First-principles data

DFT-r2SCAN run on La2Cu2AlInGa4 (Pmm2), +0.75% biaxial strain in the (100) plane finished: longest Ga–X distance (X = first-shell neighbor) = 3.050 Å, perpendicular strain ε⊥ along the (100) normal = -0.430 %
DFT-r2SCAN run on Pt5Ga3 (Pbam), -1% axial strain in the [001] direction finished: longest Ga–X distance (X = first-shell neighbor) = 3.099 Å, average transverse strain = 0.454 %
DFT-r2SCAN run on CdGa3 (Cmmm), -1% axial strain in the [010] direction finished: longest Ga–X distance (X = first-shell neighbor) = 3.168 Å, average transverse strain = 0.315 %
DFT-r2SCAN run on SrLaGa8 (C2/m), +1% (001) biaxial strain finished: longest Ga–X distance (X = first-shell neighbor) = 2.635 Å
DFT-r2SCAN run on Co5Ga6 (Immm), +2% uniaxial strain along [100] finished: longest Ga–X distance (X = first-shell neighbor) = 2.956 Å, average transverse strain = -0.485 %
DFT-r2SCAN run on ordered In0.5Ga0.5Te (I222), pressurized to 1 GPa finished: longest Ga–X distance (X = first-shell neighbor) = 3.598 Å, ΔV/V0 = -3.772 %
DFT-r2SCAN run on Ga2CrTeO8 (Cmmm), -1.2% biaxial strain in the (001) plane finished: longest Ga–X distance (X = first-shell neighbor) = 1.990 Å, perpendicular strain ε⊥ along the (001) normal = 0.761 %
DFT-r2SCAN run on Mg3GaSn4 (Pmmm), +1% (001) biaxial strain finished: longest Ga–X distance (X = first-shell neighbor) = 3.227 Å
DFT-HSE06 run on ordered Ga0.6Al0.4P0.8Sb0.2 (Imm2), +1.5% (001) biaxial strain finished: longest Ga–X distance (X = first-shell neighbor) = 2.588 Å, perpendicular strain ε⊥ along the (001) normal = -1.373 %
DFT-r2SCAN run on ordered TaGa0.75Al0.25 (Pmm2), +1% axial strain in the [001] direction finished: longest Ga–X distance (X = first-shell neighbor) = 2.950 Å, average transverse strain = -0.264 %
DFT-HSE06 run on ordered In0.8Ga0.2P0.6As0.4 (Imm2), +1% (001) biaxial strain finished: longest Ga–X distance (X = first-shell neighbor) = 2.465 Å, perpendicular strain ε⊥ along the (001) normal = -1.395 %
DFT-r2SCAN run on ScGaNb2O8 (P-1) finished: longest Ga–X distance (X = first-shell neighbor) = 2.125 Å